DFT results

ωB97M(2) with measured sublimation enthalpies gives the reaction 1/2 [RhCl(PF3)2]2(g) + 1/2 Zn(C2H5)2(g) → Rh(s) + 1/2 ZnCl2(g) + 2 PF3(g) + 1/2 C2H4(g) + 1/2 C2H6(g) (remark: the same calculation in ωB97M-V missed its lab check) a reaction enthalpy at 298 K of 0.30 eV.
ωB97M-V with measured sublimation enthalpies gives the reaction Mo(N(CH3)2)4(g) + 8/3 NH3(g) → Mo(s) + 10/3 N2(g) + 8 CH4(g) (remark: this method missed its lab check) a reaction enthalpy at 298 K of -6.03 eV.
CCSD(T) with measured sublimation enthalpies gives the reaction Ru(PhEt)(chd)(g) + 16 O3(g) → Ru(s) + C6H6(g) + 8 CO2(g) + 6 H2(g) + 16 O2(g) (PhEt: ethylbenzene, chd: 1,3-cyclohexadiene) a reaction enthalpy at 298 K of -57.54 eV.
ωB97M-V with measured sublimation enthalpies and rev-vdW-DF2's formation energy of the solid gives the reaction NbBr₅(g) + 13/12 Si₃H₈(g) → NbSi₂(s) + 5/4 SiBr₄(g) + 13/3 H₂(g), per NbBr₅ consumed (remark: this method missed its lab check) a reaction enthalpy at 298 K of -3.86 eV.
ωB97M(2) with measured sublimation enthalpies gives the reaction IrCp(CO)2(g) + 5/12 O2(g) → Ir(s) + 5/6 CpH(g) + 17/6 CO(g) (remark: the same calculation in ωB97M-V missed its lab check) a reaction enthalpy at 298 K of 0.42 eV.
ωB97M(2) with measured sublimation enthalpies and rev-vdW-DF2's formation energy of the solid predicts that the reaction 3 [Al(N(CH3)2)3]2(g) + Ru(tmm)(CO)3(g) → RuAl6(s) + 53/6 HN(CH3)2(g) + 55/6 CH3NCH2(g) + 4/3 CH3CCH(g) + 3 CO(g) + 1/2 H2(g) (tmm: trimethylenemethane) (remark: the same calculation in ωB97M-V missed its lab check) has a reaction enthalpy at 298 K of 23.37 eV.